cubic YZrF6 [Fm-3m, #225]; vdW-DF-cx; computed band gap 0.00 eV
monoclinic AuPS2 [Cm, #8], uniaxial strain ∥ [001]: +2.4%; HSE06+D3; longest distance from S to its first shell of neighbours 2.104 Å; mean transverse strain -0.680 %